1. TaHf2C2N in P3m1, (11-20) surface, 8.0 Å film: optB88-vdW (remark: doubtful: it includes the strain energy of another functional's geometry) surface energy 3.47 J/m2
2. CsAgCl3 in I4/mmm, neutral Ag-on-Cl antisite (5-fold site), 40-atom cell, from the pure elements: r2SCAN meta-GGA formation energy 1.25 eV
3. FeMn3Hf2 in R-3m, Mg-for-Mn substitution (Mg_Mn), 1 in 12: DFT (PBEsol) lattice constant a 4.856 Å, lattice constant c 12.14 Å, mean distance from the doped site to its 6 nearest neighbours 2.541 Å, change in volume per atom 1.986 %
4. Al3RuNb2, thin (10-10)-oriented layer, about 13 Å thick (on the ordered crystal's own axes), with Si for the outermost Al: DFT (PBEsol) work function 4.08 eV